Simulation summary

With HSE06 ΔSCF on r²SCAN geometries, we obtain for an O atom (neighbours Ga at 1.87 Å (which has 3 O), In at 2.11 Å (4 O), In at 2.22 Å (4 O); 2.26 Å from the defect) at an O vacancy holding one H (charge +1; as H on metal; the missing O was bonded to 1 In, 1 Ga and 1 Zn; nearest metals Ga at 1.6 Å, Zn at 2.1 Å, In at 2.5 Å, Zn at 3.0 Å and In at 3.6 Å) in low-density amorphous InGaZnO4 (5.24 g/cm³) (remark: not checked against measurements; a learned potential made the glass; without the cell's charged background, about 0.2 eV higher per unit of positive charge) a ΔBE(O 1s) relative to the O mean in the defect-free film of 0.29 eV.